1. cinnabar-phase HgSe: WC density of states within about 0.4 eV of the Fermi level 0.385 states/eV per atom